Simulation summary

compound & method & remark & result \\
\hline
25.9°[111] ($\bar{9}$ 16 $\bar{7}$)/($\bar{1}$ 1 0) ATGB in fcc Ir & PBEsol + spin-orbit coupling + Landauer transport & the same calculation in r2SCAN missed its lab check & AR 0.655 fΩ m²; average electron reflection coefficient, incident from the ($\bar{9}$ 16 $\bar{7}$) grain 55.2 %; average electron reflection coefficient, incident from the ($\bar{1}$ 1 0) grain 56.1 %; Landauer conductance per unit area 0.8490 ×10¹⁵ S/m² \\
the reaction 7 HfSi(s) + SiH3N(CH3)2(g) → 4 HfSi2(s) + 2 HfC(s) + HfN(s) + 9/2 H2(g) & r²SCAN+rVV10//rev-vdW-DF2 & not checked against measurements & ΔE$_{elec}$ of reaction -1.86 eV; reaction free energy at 200 °C with each gas at 1 bar -4.40 eV; reaction free energy at 300 °C with each gas at 1 bar -4.76 eV; reaction free energy at 400 °C with each gas at 1 bar -5.14 eV \\